Simulation summary

Q: What does r2SCAN meta-GGA give for B on Si's site next to Pt on Si's site in diamond cubic Si (Fd-3m) (in its lowest form at each charge)?
A: The relaxation volume ΔV_rel of the 0 charge state is -20.2 Å^3, the dE_f/dε for biaxial strain in the (001) plane, tension positive, q = 0 is 155 meV/%, the dE_f/dε for uniaxial stress ∥ [110] (ε > 0 in tension, q = 0, min. over orientations) is 46 meV/% and the highest slope of formation energy vs. tensile strain among defect orientations, uniaxial stress along [110], charge 0 is 99 meV/%.

Task: estimate the r2SCAN meta-GGA result for an O atom (bonded to 3 Ga; 2.60 Å from the defect) at an O vacancy holding one H (charge +1; as H on metal; the missing O was bonded to 3 Ga; nearest metals Ga at 1.6 Å, Ga at 2.0 Å, Ga at 3.0 Å, Ga at 3.1 Å and Zn at 3.3 Å) in amorphous Ga-Zn mixed oxide with a molar Ga-to-Zn ratio of 5:1 (remark: such values missed their lab check; a learned potential made the glass; includes a lasting rearrangement of the glass).
Answer: ¹⁷O quadrupolar coupling constant C_Q 4.22 MHz and EFG asymmetry parameter η 0.42

Task: estimate the harmonic transition-state theory on rev-vdW-DF2 result for H transfer from adsorbed SiHCl to the Si/Ti-terminated C54-TiSi₂(131) surface (unit cell with a < b < c) to give SiCl* and H* (remark: this method missed its lab check on barriers; further bonds break past the saddle).
Answer: log10 of the forward rate coefficient in s⁻¹ at 200 °C 9.5, log10 of the forward rate coefficient in s⁻¹ at 300 °C 10.2, log10 of the forward rate coefficient in s⁻¹ at 400 °C 10.6 and log10 of the backward rate constant in site⁻¹ s⁻¹ at 300 °C and unit coverages 12.8

Q: What does B3LYP-D4/C-PCM give for the intermediate in the aqueous oxidation of Si(GeH₃)(OH)₂-GeH₃ (a cluster model of SiGe) by HO₂⁻ at the Si-Ge bond (6 further explicit waters, etchant at 1 mol/L, multistep oxidation; at this point: adduct)?
A: The Si-Ge bond distance (bond to the leaving group) is 2.438 Å.

Q: What does r2SCAN meta-GGA give for a single Co interstitial in H-free a-SiOC containing 9% C (net charge -1, Fermi energy at midgap, cell average over ground-state sites) (remark: not checked against measurements; the glass is a bond-switching model)?
A: The formation energy in the Co-rich limit (bulk Co reference) is 3.24 eV and the solution energy relative to a free Co atom is -1.38 eV.

Q: What does r2SCAN on HSE06 geometries give for Pd on C's site in C (Fd-3m) (charge -1, spin 3/2, about Td symmetry, nucleus: C with 4 C at 1.52 to 1.54 Å, 5.06 Å from the atom with the most spin, mean of 12 alike) (remark: in a test radical the isotropic part was over 25% off the all-electron value)?
A: The isotropic HFCC for ¹³C is 2.13 MHz and the anisotropic ¹³C HFC A_aniso (A∥ = A_iso + 2A_aniso) is 0.41 MHz.

Q: What does r2SCAN meta-GGA give for a Zn atom (bonded to 4 O at 1.94 to 2.11 Å) in non-crystalline In–Ga–Zn oxide with [In]:[Ga]:[Zn] = 1:3:6 (non-defective cell, melt-quench realization 8) (remark: such values missed their lab check; a learned potential made the glass)?
A: The ⁶⁷Zn quadrupolar coupling constant C_Q is -23.9 MHz and the EFG asymmetry parameter η is 0.62.

Q: What does r2SCAN-D4//ωB97X-D3(BJ) give for the reactant complex of the gas-phase silylation Sc(N(CH3)2)3 + SiH4 → Sc(N(CH3)2)2(SiH3) + HN(CH3)2 (multiplicity = 1) (remark: not checked against measurements)?
A: The enthalpy minus the summed enthalpies of the isolated reactants, all at 298 K is -35.9 kJ/mol.

Task: estimate the HSE06 on r2SCAN geometries result for a Zn atom (with a share of the trapped electrons; neighbours O at 1.87 and 2.02 Å; nearest metal Zn at 2.44 Å; 3.09 Å from the defect) at interstitial H (charge -1; as a hydroxyl; nearest metals Zn at 2.4 Å, Zn at 2.5 Å, Zn at 2.5 Å, Zn at 2.8 Å and Zn at 3.1 Å) in amorphous Ga-Zn mixed oxide with a molar Ga-to-Zn ratio of 1:5 (remark: such values missed their lab check; a learned potential made the glass; it may ionize in a larger cell; metals trap two of the electrons, and in HSE06 such forms are almost never as stable as charge +1).
Answer: ⁶⁷Zn quadrupolar coupling constant C_Q 37.8 MHz and EFG asymmetry parameter η 0.72

Q: What does HSE06 hybrid DFT give for the Cᵢ defect in m-ZrO₂ (spin-polarized, total moment 1 μB at charge state +1 and 0 μB at charge state 0) (remark: one charge is never the lowest (negative U); the host also self-traps holes; such barriers missed their lab check, and real ones can be far lower)?
A: The Marcus activation energy for hole capture by the defect in charge state 0 is 0.95 eV.

Task: estimate the ωB97M-V/SMD//B3LYP-D4 result for the HF-assisted [GeF₄-F]⁻ + H2O reaction (Ge–F bond cleavage, aqueous) (explicit solvation by 3 further H2O, 1 mol dm⁻³ etchant, by an associative mechanism) (remark: this method missed its lab check).
Answer: gas-phase electronic energy component of the Gibbs free energy of activation at 25 °C -35.6 kJ/mol, continuum solvation contribution to ΔG‡ at 25 °C 122.7 kJ/mol, ZPE correction to the activation free energy at 25 °C -12.4 kJ/mol, thermal enthalpy term ΔH‡_therm of the Gibbs energy of activation at 25 °C -1.6 kJ/mol and entropic barrier −TΔS‡ at 25 °C 0.8 kJ/mol

Q: What does RPBE on r2SCAN geometries give for Cr interstitial migration in titanium aluminum nitride TiAlN₂ (I4₁/amd) (alloy with ordered site occupancies) (remark: not checked against measurements)?
A: The migration energy along [001] is 0.52 eV, the E_m (3D) is 0.66 eV and the formation energy of the highest transition state for Cr migration, referenced to bulk Cr is 8.33 eV.

Task: estimate the harmonic transition-state theory on rev-vdW-DF2 result for the Al(CH₃)ClI* → Al(CH₃)Cl* + I* step on Al-terminated D0₂₃-ZrAl₃(110) (remark: this method missed its lab check on barriers; no saddle, as the path falls straight to the products).
Answer: log10 of the forward rate coefficient in s⁻¹ at 200 °C 13.0, log10 of the forward rate coefficient in s⁻¹ at 300 °C 13.0, log10 of the forward rate coefficient in s⁻¹ at 400 °C 12.9, log10 of the backward rate constant in site⁻¹ s⁻¹ at 300 °C and unit coverages 11.0 and log10 of the reactive uptake coefficient per gas-surface collision at T = 300 °C 0.0

Task: estimate the optB86b-vdW on r2SCAN geometries result for vacancy-mediated migration of Pt in niobium silicide NbSi₂ (P6₂22) (on the Nb sublattice, in a pair with one Nb vacancy) (remark: the same calculation in r2SCAN missed its lab check; an upper bound).
Answer: E_a for diffusion at constant c_v 4.37 eV

Task: estimate the r2SCAN meta-GGA result for the Na_{Al} defect in aluminum nitride AlN (spin-polarized, total moment 3 μB at charge state +1 and 2 μB at charge state 0) (remark: the spin is unsure; this method missed its lab check).
Answer: (+1/0) CTL above the VBM 0.47 eV and (+1/0) CTL below the CBM 4.44 eV

Task: estimate the r2SCAN meta-GGA result for F interstitial in amorphous In-Zn-O (In:Zn = 1:1) (site where it relaxes to a fluoride ion in the -1 charge state, F coordinated to Zn (2.06 Å) and In (2.12 Å), Fermi level at the CBM, relative to ½F₂) (remark: a learned potential made the glass; not checked against measurements; one site in one model; includes a lasting rearrangement of the glass).
Answer: E_f (q = -1) -3.37 eV

Task: estimate the LAK on r2SCAN geometries result for an O atom (bonded to 4 Zn; 2.54 Å from the defect) at an O vacancy holding two H (charge 0; as two H on metals; the missing O was bonded to 4 Zn; nearest metals Zn at 1.7 Å, Zn at 2.0 Å, Zn at 2.1 Å, Zn at 2.6 Å and In at 3.1 Å) in amorphous In-Zn mixed oxide with a molar In-to-Zn ratio of 1:5 (remark: such values missed their lab check; a learned potential made the glass; the sign means little, as η is near 1).
Answer: ¹⁷O quadrupolar coupling constant C_Q -0.96 MHz

Task: estimate the ωB97M-V//r2SCAN+rVV10 result for the reaction O-WF5* + N2H4 → O-WF4(NHNH2)* + HF (co-reactant's ligand exchange; following O-H* + WF6 → O-WF5* + HF; the grafted W is bonded to one O of the surface) on hydroxylated α-cristobalite SiO₂(101) with 4.9 single silanols per nm² (lateral cell area of 1.63 nm²) (remark: r2SCAN+rVV10 missed its lab check on barriers; a higher saddle may lie on the way; a lower path may exist; the path ends above the lowest product, and the step's own rise may be far lower).
Answer: energetic span δE, max(E_j − E_i) with state j after state i, desorption included 1.38 eV

Q: What does G0W0@ωB97X-D3(BJ)//ωB97X-D3(BJ) give for gaseous SiCl2(SMe2) (name: dichloro(dimethyl sulfide)silicon) (remark: not checked against measurements)?
A: The E_B of occupied level 15 (numbered from the HOMO, degenerate levels grouped) is 20.9 eV, the E_B of occupied level 16 (numbered from the HOMO, degenerate levels grouped) is 23.9 eV, the E_B of occupied level 17 (numbered from the HOMO, degenerate levels grouped) is 24.1 eV, the E_B of occupied level 18 (numbered from the HOMO, degenerate levels grouped) is 24.7 eV and the E_B of occupied level 19 (numbered from the HOMO, degenerate levels grouped) is 26.4 eV.

Task: estimate the r2SCAN meta-GGA result for an In atom (bonded to 6 O; to 5 O without the defect; 3.62 Å from the defect) at interstitial H (charge -1; as a hydroxyl; nearest metals Zn at 2.5 Å, In at 2.6 Å, In at 2.6 Å, Ga at 2.6 Å and In at 2.9 Å) in non-crystalline In–Ga–Zn oxide with [In]:[Ga]:[Zn] = 3:1:1 (remark: such values missed their lab check, which had only other elements; a learned potential made the glass; metals trap two of the electrons, and in HSE06 such forms are almost never as stable as charge +1; includes a lasting rearrangement of the glass).
Answer: quadrupole coupling constant C_Q of ¹¹⁵In 258 MHz and EFG asymmetry parameter η 0.28

Task: estimate the DFT (PBEsol) result for antipolar orthorhombic (Pbca) HfO2 with Sr on 6.25% of the cation sites and compensating vacancies on 3.12% of the O sites (clamped to the polar phase's (001) plane at 0% biaxial strain, in its own lowest orientation, one quasi-random Hf30Sr2O62 cell) (remark: not checked against measurements).
Answer: shortest lattice parameter of the pseudocubic cell 5.023 Å, intermediate pseudocubic lattice parameter 5.111 Å and longest pseudocubic lattice parameter 5.254 Å

Task: estimate the optB88-vdW//rev-vdW-DF2 result for the reaction CH3CH(CH3)OH* → CH3CH(CH2)OH* + H* on Ru(0001) precovered with 9.8 CO per nm² (1.02 nm² cell) (remark: the same calculation in rev-vdW-DF2 missed its lab check on clean surfaces' barriers).
Answer: reaction barrier measured from the adsorbed reactant 1.15 eV and ΔE_TS relative to the clean surface (gas-phase reference for both) 0.23 eV

Task: estimate the r2SCAN with a full core hole result for an O atom (of a hydroxyl; neighbours Zn at 2.07 Å (which has 4 O), In at 2.27 Å (6 O), In at 2.37 Å (6 O); H at 0.970 Å; 0.97 Å from the defect) at interstitial H (charge +1; as a hydroxyl; nearest metals Zn at 2.4 Å, In at 2.7 Å, In at 2.7 Å, In at 2.8 Å and Zn at 2.9 Å) in amorphous In-Ga-Zn oxide (In:Ga:Zn = 2:1:2) (1 eV broadening, energy scale calibrated to ZnO's measured peak) (remark: such values missed their lab check; a learned potential made the glass).
Answer: X-ray absorption onset E_onset at the O K edge (0.25 Mb criterion) 533.54 eV, absorption-weighted mean photon energy ⟨E⟩ at the O K edge from 528 to 548 eV 538.82 eV, energy position of peak 1 of 2 in the O K-edge X-ray absorption near-edge structure 535.2 eV and photon energy of O K-edge absorption peak 2 of 2 539.4 eV

Q: What does HSE06 + one-dimensional multiphonon theory give for the Pd_{Hf} defect in monoclinic HfO₂ (spin magnetic moments of 1 and 0 μB in charge states -1 and -2, respectively, metastable in charge state -1) (remark: the carrier changes its orbital on the way; the host also self-traps holes; from an extrapolated curve; other routes probably dominate; near or past the s-wave limit, so it only shows fast capture; such values missed their lab check badly, and real capture can be far faster)?
A: The direct multiphonon hole capture cross-section at room temperature, charge state -2 is 5e-15 cm², the direct multiphonon hole capture cross-section at 450 K, charge state -2 is 9e-15 cm², the hole capture coefficient C_p at room temperature by direct multiphonon capture, initial charge state -2 is 3.3e-08 cm³/s and the local Arrhenius activation energy of the cross-section for capturing a hole at charge -2, near 300 K is 0.03 eV.